DFT results

r²SCAN run on chalcopyrite AgInS2 in I-42d, +0.75% biaxial strain in the (001) plane finished: calculated band gap = 0.80 eV; vs experiment: unstrained AgInS2 (chalcopyrite, I-42d): band gap 1.87 eV (300 K)
HSE run on Al5Rh2Mo in Cm finished: formation energy = -0.62 eV atom⁻¹